DFT results

hydroxylated α-cristobalite SiO₂(101) (single silanols, 4.9 OH/nm²), reaction O-Si(SiCl3)Cl2* + OH → O-Si(SiCl3)Cl(OH)* + Cl (ligand's substitution by a radical; following O-H* + Si2Cl6 → O-Si(SiCl3)Cl2* + HCl; the grafted Si is bonded to one O of the surface; SiCl3 = trichlorosilyl), simulation cell of area 1.63 nm² | transition-state theory on HSE06-D3(BJ)//r²SCAN+rVV10 with a ωB97M-V cluster correction (remark: not checked against measurements; a barrierless path may exist) | log10 of the pseudo-first-order rate constant (s⁻¹) for reaction of a free site with the gas at 1 Torr and 100 °C: 2.5 | log10 of the pseudo-first-order rate constant (s⁻¹) for reaction of a free site with the gas at 1 Torr and 200 °C: 2.6 | log10 of the pseudo-first-order rate constant (s⁻¹) for reaction of a free site with the gas at 1 Torr and 300 °C: 2.6 | log10 of the pseudo-first-order rate constant (s⁻¹) for reaction of a free site with the gas at 1 Torr and 400 °C: 2.7
Ge(110), with one H on each top Ge atom, etch step Cl2(g) → Cl (on a further H) + Cl (on the site's own Ge and its neighbour Ge), with the surface's Ge-Ge (the named bond) and Ge-Ge and Ge-H parted, which frees HCl (the first reaction of Cl2 near the Ge-Ge back bond of (*Ge)(*GeH)GeCl2; once the site has reacted with 1 HCl), 1.36 nm² cell | transition-state theory on HSE06-D3(BJ)//r²SCAN+rVV10 (remark: r2SCAN+rVV10 missed its lab check on barriers; a lower path may exist; another bond may react more easily) | log10 of the rate of passing over the activation barrier in s⁻¹ per available site, gas reactant at 1 Torr, 25 °C: -0.7 | log10 of the rate of passing over the activation barrier in s⁻¹ per available site, gas reactant at 1 Torr, 250 °C: 0.8 | log10 of the rate of passing over the activation barrier in s⁻¹ per available site, gas reactant at 1 Torr, 600 °C: 1.7 | log10 k_ads→TS (s⁻¹) at 25 °C, adsorbed state as reactant: 4.9 | log10 k_ads→TS (s⁻¹) at 250 °C, adsorbed state as reactant: 8.1 | log10 k_ads→TS (s⁻¹) at 600 °C, adsorbed state as reactant: 9.8
2×1-reconstructed Si₀.₅Ge₀.₅(100) surface, one Cl per dimer atom, etch step (*Si)GeCl3 + Cl(g) → *Si• + GeCl4(g) (Cl• breaking the last Ge-Si back bond, from the Ge side; once the site has reacted with 2 Cl2), starting geometry around one Ge atom: Ge-Cl bonds of 2.17, 2.18 and 2.19 Å, Ge-Si bond of 2.53 Å, in a cell of 1.22 nm² | transition-state theory on r²SCAN+rVV10 (remark: this method missed its lab check on barriers; a lower path may exist; includes the strain of a crowded layer; one random arrangement of the alloy; semilocal DFT tends to lower or remove radicals' barriers; without the halogen atom's spin-orbit coupling) | log10 of the rate of passing over the activation barrier in s⁻¹ per available site, gas reactant at 1 Torr, 25 °C: 2.9 | log10 of the rate of passing over the activation barrier in s⁻¹ per available site, gas reactant at 1 Torr, 250 °C: 3.5 | log10 of the rate of passing over the activation barrier in s⁻¹ per available site, gas reactant at 1 Torr, 600 °C: 3.9
α-Al₂O₃ (0001) surface without adsorbates, etch step CF3I(g) → CF3 (on 1 O) + I (on 1 Al), with the surface's O-Al and O-Al formed (CF3I breaking its C-I bond), in-plane cell area of 1.37 nm² | transition-state theory on rev-vdW-DF2//r²SCAN+rVV10 (remark: not checked against measurements; the saddle may be that of another motion) | log₁₀[r(1 Torr, 25 °C)/s⁻¹] for reaction from the gas phase (r per free site): -24.2 | log₁₀[r(1 Torr, 250 °C)/s⁻¹] for reaction from the gas phase (r per free site): -13.2 | log₁₀[r(1 Torr, 600 °C)/s⁻¹] for reaction from the gas phase (r per free site): -7.1 | log10 of the elementary-step rate constant in s⁻¹ from the adsorbed state at T = 25 °C: -21.6 | log10 of the elementary-step rate constant in s⁻¹ from the adsorbed state at T = 250 °C: -6.8 | log10 of the elementary-step rate constant in s⁻¹ from the adsorbed state at T = 600 °C: 1.0
bare monoclinic ZrO2(001), etch step CH3Cl(g) → CH3 (on 1 O) + Cl (on 2 Zr) (CH3Cl breaking its C-Cl bond), 1.07 nm² cell | transition-state theory on r²SCAN+rVV10 (remark: not checked against measurements; the surface is metastable, as it has a lower form) | log10 of the rate of passing over the activation barrier in s⁻¹ per available site, gas reactant at 1 Torr, 250 °C: -7.0 | log10 of the rate of passing over the activation barrier in s⁻¹ per available site, gas reactant at 1 Torr, 600 °C: -3.2 | log10 k_ads→TS (s⁻¹) at 25 °C, adsorbed state as reactant: -16.6 | log10 k_ads→TS (s⁻¹) at 250 °C, adsorbed state as reactant: -4.0 | log10 k_ads→TS (s⁻¹) at 600 °C, adsorbed state as reactant: 2.7
β-Si₃N₄(0001) (F: 6.0 nm⁻², NH: 6.0 nm⁻²), etch step (*N)SiF3 + HCl(g) → *NH + SiClF3(g) (HCl breaking the last Si-N back bond; once the site has reacted with 2 HF), in-plane cell area of 1.50 nm² | transition-state theory on HSE06-D3(BJ)//r²SCAN+rVV10 with a ωB97M-V cluster correction (remark: r2SCAN+rVV10 missed its lab check on barriers) | log₁₀[r(1 Torr, 25 °C)/s⁻¹] for reaction from the gas phase (r per free site): -18.9 | log₁₀[r(1 Torr, 250 °C)/s⁻¹] for reaction from the gas phase (r per free site): -9.8 | log₁₀[r(1 Torr, 600 °C)/s⁻¹] for reaction from the gas phase (r per free site): -4.9 | log10 of the elementary-step rate constant in s⁻¹ from the adsorbed state at T = 25 °C: -14.3 | log10 of the elementary-step rate constant in s⁻¹ from the adsorbed state at T = 250 °C: -3.5 | log10 of the elementary-step rate constant in s⁻¹ from the adsorbed state at T = 600 °C: 2.2
clean InN(10-10), reaction PH3(g) → PH2* + H* (dissociative adsorption; PH2 goes to the N atom and H to the In atom) at two bonded surface atoms (bare In and bare N), 1.61 nm² cell | transition-state theory on HSE06-D3(BJ)//r²SCAN+rVV10 (remark: r2SCAN+rVV10 missed its lab check on barriers) | log10 of the gas-surface reaction rate in s⁻¹ per free site at a reactant gas pressure of 1 Torr and 550 °C: 4.6 | log10 of the gas-surface reaction rate in s⁻¹ per free site at a reactant gas pressure of 1 Torr and 700 °C: 4.2 | log10 k_ads→TS (k in s⁻¹) at 400 °C: 6.9 | log10 k_ads→TS (k in s⁻¹) at 550 °C: 7.8 | log10 k_ads→TS (k in s⁻¹) at 700 °C: 8.4
hydrogen-terminated silicon (110) with one Si-H bond per top-layer atom, etch step (*Si)(*SiH)2SiH + NF2(g) → (*Si)(*SiH)2Si• + NHF2(g) (NF2• taking H), in-plane cell area of 1.25 nm² | transition-state theory on HSE06-D3(BJ)//r²SCAN+rVV10 (remark: this method missed its lab check on barriers; semilocal DFT tends to lower or remove radicals' barriers) | log₁₀[r(1 Torr, 25 °C)/s⁻¹] for reaction from the gas phase (r per free site): -4.3 | log₁₀[r(1 Torr, 250 °C)/s⁻¹] for reaction from the gas phase (r per free site): -1.3 | log₁₀[r(1 Torr, 600 °C)/s⁻¹] for reaction from the gas phase (r per free site): 0.5